r2SCAN run on AlB2-type yttrium diboride, cadmium at the yttrium position, 1-in-8 replacement finished: lattice constant a = 3.265 angstrom, lattice constant c = 3.878 angstrom, ⟨d⟩ from the doped site to its 12 NNs = 2.732 angstrom, lattice volume change on a per-atom basis = -1.725 %
PBEsol run on RhNiAl2 (P4/mmm), Ge substituting for Al (site 1 of 2), 1 in 12 finished: DOS within ~0.4 eV of EF = 0.494 states/eV per atom
r2SCAN+D3(BJ)-ATM run on kesterite CZTSe (#82), niobium at the copper position (site 1 of 2), 1-in-10 replacement (remark: doubtful: the moment doesn't fit the electron count, so bands are partly filled on this k-mesh) finished: calculated gap between the highest occupied and lowest unoccupied levels = 0.000 eV
r2SCAN+D3(BJ)+SOC run on (001) Ca₂Ir₂GaAl surface (#15), 6.2 Å thick finished: vacuum work function = 3.64 eV
MACE-MPA-0 (machine-learned potential) run on V2Sn (I4/mmm), (100) surface, 6.5 Å film finished: surface energy per unit area = 1.72 J/m^2
HSE06 run on BaCuGa2 (Cmcm) finished: DOS within ~0.2 eV of EF = 0.386 states/eV per atom
TM run on Hf4ZrCu (P4/mmm), (110) surface, 8.8 Å film (remark: doubtful: it includes the strain energy of another functional's geometry) finished: surface energy per unit area = 2.05 J/m^2
r2SCAN run on Ti₂AgAl₃ (#12) finished: DOS within ~0.4 eV of EF = 0.480 states/eV per atom